Computed values

BaPbTa15O32 in R3, No. 146 | DFT-r2SCAN (remark: doubtful: the cell and its end members may not have kept one structure) | alloy formation enthalpy from the R-3 parent compounds Ba2Ta15O32 and Pb2Ta15O32 1.194 meV/atom